DFT results

## amorphous InGaZnO4 with a low mass density of 4.75 g cm⁻³, O atom (neighbours Ga at 1.87 Å (which has 3 O), Zn at 1.93 Å (4 O), In at 2.19 Å (5 O), In at 2.63 Å (4 O); 2.85 Å from the defect) at an O vacancy (charge +1; the missing O was bonded to 2 In and 1 Ga; nearest metals Ga at 1.8 Å, In at 2.1 Å, Zn at 3.3 Å, In at 3.5 Å and In at 3.7 Å)
HSE06 on r2SCAN geometries results
remark: a learned potential made the glass; this form is never the stable one in HSE06
atomic s spin population ρ_s in the PAW sphere: 0.011 electrons
p component of the local spin magnetization in the PAW sphere: 0.087 electrons